formula & case & method & remark & result \\
\hline
amorphous SiO₂ with 4.1 OH/nm² & reaction O-H* + Ru(EtCp)2 → O-Ru(EtCp)* + EtCpH (Ru(EtCp)2 = bis(ethylcyclopentadienyl)ruthenium) at a full inhibitor layer of 2,2,6,6-tetramethyl-3,5-heptanedione (enol) (bound by Hthd + OH* → C11H19O2* + H2O; 1.4 per nm²), 10 Pa gas pressure, 1.45 nm² cell & transition-state theory on r²SCAN+rVV10 & not checked against measurements; one patch of a glass that a learned potential made; the reference layer relaxed to a lower form; the slab has a lower form; with estimated vibrations & Arrhenius activation energy of the reaction from the adsorbed state at 250 °C 3.23 eV; log10(A / s⁻¹) for the reaction from the adsorbed state at 250 °C 11.1; lg(k/s⁻¹) for the reaction starting from the adsorbed state, 250 °C -20.1; log10 k_r (reverse reaction, k_r in s⁻¹) at 250 °C 5.8; Arrhenius activation energy for desorption of the gaseous product at 250 °C 1.31 eV; log10 of the pre-exponential of the product desorption step in s⁻¹ at 250 °C 17.7 \\
S substituting for Ni at the Σ3 (111)[11̄0] symmetric tilt grain boundary in CsCl-type NiAl & 7.04 solutes per nm² of boundary & PBEsol + Landauer transport & the same calculation in r2SCAN missed its lab check on pure metals' clean boundaries; the solute changed the boundary's structure; the solute may have parted the grains; may not be converged & solute-induced increase in specific grain boundary resistance 3.98 fΩ m²; specific resistance (resistance × area) 4.66 fΩ m²; mean electron reflectivity 83.4 %; areal Landauer conductance 0.1792 ×10¹⁵ S/m² \\
S–V pair (neutral atoms, isolated) & lowest-energy state found, with respect to the isolated atoms & scalar-relativistic Hartree-Fock & not checked against measurements & pair potential V(r) at r = 0.5 Å 799.6 eV; pair potential V(r) at r = 0.6 Å 477.6 eV; pair potential V(r) at r = 0.7 Å 301.3 eV; pair potential V(r) at r = 0.8 Å 185.1 eV; pair potential V(r) at r = 0.9 Å 112.5 eV; pair potential V(r) at r = 1 Å 70.87 eV \\
baddeleyite (zirconium dioxide) & iron substituting for zirconium, lowest formation energy configuration for each q & DD-r²SCAN & the supercell may bias an open shell's anisotropy; not checked against measurements & sensitivity of the defect formation energy to biaxial tensile strain in the (001) plane, charge state -1, electron chemical potential at the VBM 55 meV/%; first derivative of the defect formation energy with respect to tensile strain, [100] uniaxial stress, q = -1, Fermi level pinned at the top of the valence band -27 meV/% \\